Calculated properties

Crystal, Space group, Theory, Mean As Bader volume [Å^3], Mean Te Bader volume [Å^3], Mean Se Bader volume [Å^3]
AsTeSe2, P1, r²SCAN+rVV10, 24.2, 37.9, 32.6